We ran DFT (PBEsol) on Hf2Ti3N5 (R-3m, #166) and found that its density is 9.322 g/cm³, its mean distance to the nearest neighbour is 2.152 Å, its lattice constant a is 3.072 Å, its lattice constant c is 37.32 Å and its mean distance from the Ti site to its 6 nearest neighbours is 2.143 Å.
We ran DFT (PBEsol) on TiNbO4 (Cmmm, #65) and found that its density is 5.144 g/cm³, its mean distance to the nearest neighbour is 1.982 Å, its lattice constant a is 6.620 Å, its lattice constant b is 6.754 Å, its lattice constant c is 2.956 Å and its mean distance from the Ti site to its 6 nearest neighbours is 1.976 Å.
When Hf2SSe3 (P3m1, #156) is calculated with PBE+D3(BJ), the density is 7.367 g/cm³, the mean distance to the nearest neighbour is 2.626 Å, the lattice constant a is 3.688 Å and the lattice constant c is 23.96 Å.
We ran DFT (PBEsol) on Li2TaNbS6 (R-3, #148) and found that its density is 4.324 g/cm³, its mean distance to the nearest neighbour is 2.430 Å, its lattice constant a is 6.217 Å, its lattice constant c is 16.52 Å and its mean distance from the S site to its 3 nearest neighbours is 2.441 Å.
We ran DFT (PBEsol) on 4H-silicon carbide (initial structure: P63mc, variant 2) and found that its density is 3.216 g/cm³, its mean distance to the nearest neighbour is 1.886 Å, its lattice constant a is 3.080 Å, its lattice constant c is 10.08 Å and its shortest distance from Si to another atom is 1.884 Å. Measurements on it find a density of 3.21 g/cm³ (mixed 4H and 6H, ceramic, sintered with 1.5 wt% C added, about 0.6 wt% O in powder) and a = 3.08 Å (4H, may contain about 1 at% Al, X-ray diffraction).
We ran DFT (PBE) on RbZn2BO3F2 (R32, #155) and found that its density is 3.233 g/cm³, its mean distance to the nearest neighbour is 1.802 Å, its lattice constant a is 4.986 Å, its lattice constant c is 22.40 Å and its mean distance from the Zn site to its 4 nearest neighbours is 1.957 Å.
When Ru4Ge3C (R3) is calculated with DFT (PBE), the density is 9.470 g/cm³, the mean distance to the nearest neighbour is 2.191 Å, the lattice constant a is 7.068 Å, the lattice constant c is 7.710 Å and the mean distance from the C site to its 4 nearest neighbours is 2.060 Å.
When CdZnTe2 (R3m, #160) is calculated with DFT (PBE), the density is 5.480 g/cm³, the mean distance to the nearest neighbour is 2.726 Å, the lattice constant a is 4.518 Å, the lattice constant c is 22.27 Å and the mean distance from the Te site to its 4 nearest neighbours is 2.774 Å.